DFT results

- K3Na3VCl8 in R-3m: r2SCAN+U+rVV10 hole mass (in the ab plane) 31 m_e, hole mass (along c) 36 m_e
- YMg7 in Fm-3m: r²SCAN reflectance (450 nm) 68 %, reflectance (550 nm) 66 %, reflectance (633 nm) 67 %, reflectance (650 nm) 70 %
- SrRhCuSi2 in I-4m2, #119: r²SCAN unscreened plasma energy of free electrons 5.15 eV, lowest plasmon 15.23 eV, plasmonic quality −ε1/ε2 at 633 nm 0.80, sunlight absorbed by an opaque piece 39 %, daylight through a 10 nm film 54 %, width of hyperbolic range 0.00 eV
- AgCoSe4 in P2/m, #10: r²SCAN field gradient Vzz (Co) -1.85 ×10²¹ V/m², field gradient's asymmetry (Co) 0.95, quadrupole coupling size (Co) 18.8 MHz, highest NQR line (Co) 3.63 MHz, field gradient Vzz (Ag) 6.84 ×10²¹ V/m², field gradient's asymmetry (Ag) 0.13
- La2PdAu in P21/m: r²SCAN mean Bader charge (La) 1.43 e, mean Bader charge (Pd) -1.39 e, mean Bader charge (Au) -1.48 e
- FrH2AsO4 in Fdd2, #43: r²SCAN hole mass (along b) 7.2 m_e, hole mass (along c) 9.9 m_e, hole mass (along a) 21 m_e
- Sr4AgZn3 in Pmm2, #25: r²SCAN field gradient Vzz (Ag) -6.40 ×10²¹ V/m², field gradient's asymmetry (Ag) 0.95
- Pd7Bi2Te2 in C2/m, #12: r²SCAN interband ε2 (3 eV) 12, interband ε2 (5 eV) 6.7
- Sr2PdGe2 in C2/m: r²SCAN states at the Fermi level 0.51 per eV per atom
- Ni2Rh2Zn in C2/m: r²SCAN unscreened plasma energy of free electrons 4.15 eV, least unscreened plasma energy over polarisations 3.40 eV, plasmonic quality −ε1/ε2 at 633 nm 0.47, sunlight absorbed by an opaque piece 30 %, daylight through a 10 nm film 15 %, width of hyperbolic range 0.00 eV
- La6Co2Pd in P-31m, #162: r2SCAN+rVV10 permittivity at 633 nm (ε1) -2.0, permittivity at 633 nm (ε2) 15
- LiPd(IO3)4 in P-1: r2SCAN+rVV10 electron mass (at 23° from [110]) 2.6 m_e, electron mass (at 24° from [1−11]) 4.3 m_e, electron mass (at 19° from [10−1]) 10 m_e
- CrFe2Ir3 in Cmmm: r²SCAN largest spin moment within a sphere 3.17 μB
- RhZnGe in P4/nmm, #129: r²SCAN field gradient Vzz (Rh) -6.59 ×10²¹ V/m², field gradient's asymmetry (Rh) 0.00, field gradient Vzz (Zn) -0.23 ×10²¹ V/m², field gradient's asymmetry (Zn) 0.00, quadrupole coupling size (Zn) 0.669 MHz, highest NQR line (Zn) 0.201 MHz
- PdGaCrO6 in P42nm, #102: r²SCAN energy of formation -1.40 eV/atom
- SrAg6In6 in Immm, #71: r²SCAN resistivity times mean free path along worst axis 19.2 ×10⁻¹⁶ Ω m²
- NiV2Se4S2 in C2/m, #12: r2SCAN+rVV10 electrons per atom (filled shells, S 3p) 4.4, band centre from the Fermi level (filled shells, S 3p) -3.71 eV
- VNi3Ga2 in P4/mmm, #123: r²SCAN energy of formation -0.29 eV/atom
- NbRu2Cu in P4/mmm, #123: r²SCAN permittivity at 633 nm (ε1) 10, permittivity at 633 nm (ε2) 41
- EuFe2(SeO3)4 in P2/m, #10: r2SCAN+U electrons per atom (filled shells, Se 4p) 2.0, band centre from the Fermi level (filled shells, Se 4p) -6.32 eV, electrons per atom (filled shells, O 2p) 4.8, band centre from the Fermi level (filled shells, O 2p) -4.22 eV
- CaLa2ThN4 in I4/mmm, #139: r²SCAN calculated least direct gap 0.62 eV, calculated band gap with spin-orbit coupling 0.22 eV
- KYTiO4 in Pbcm, #57: r²SCAN electron mass (along c) 0.60 m_e, electron mass (along b) 0.62 m_e
- manganese disulfide in Pnnm, #58: r²SCAN shear modulus 36.0 GPa, Young's modulus 93.0 GPa, Poisson ratio 0.29, density 3.78 g/cm³, hydrostatic bulk modulus 75.0 GPa, universal anisotropy index 0.07; vs experiment: MnS2 (hauerite, Pa-3): density 3.46 g/cm³ (from specific gravity), bulk modulus 76 GPa (static compression)
- CoFe(PO4)F in Cc, #9: r2SCAN+U nearest neighbours (P–O) 1.53 Å, nearest neighbours (Fe–F) 2.02 Å, nearest neighbours (Fe–O) 2.02 Å, nearest neighbours (Co–F) 2.06 Å, nearest neighbours (Co–O) 2.07 Å
- Zr2NbRu in P4/mmm, #123: r²SCAN energy of formation -0.28 eV/atom
- Ca2CoSbO6 in P21/c, #14: r2SCAN+U largest spin moment within a sphere 3.03 μB, best other order less best altermagnet -6.9 meV per magnetic atom
- Sc2W3O12 in P2/c: r²SCAN electron density of states mass 9.6 m_e, effective density of conduction states at 300 K 7.5e+20 per cm³, distance to the next conduction band 0.00 eV, hole mass 6.3 m_e, hole density of states mass 8.5 m_e, effective density of valence states at 300 K 6.2e+20 per cm³
- BaCu5AuP2 in P4/mmm: r²SCAN states at the Fermi level 0.22 per eV per atom
- ordered Sr0.5Ca0.5Mg2Pt in Amm2, #38: r²SCAN quadrupole coupling size (Ca) 3.14 MHz, highest NQR line (Ca) 0.621 MHz
- Tl3TmY2Te6 in C2/m, #12: r2SCAN+rVV10 electron mass (along a) 0.41 m_e, electron mass (along b) 0.43 m_e, electron mass (normal to the ab plane) 4.6 m_e
- PdAg3 in Pmmn, #59: r²SCAN interband ε2 (3 eV) 7.9, interband ε2 (5 eV) 4.0
- Ca2BiMnO6 in Cmc21, #36: r2SCAN+U net moment 0.20 μB/atom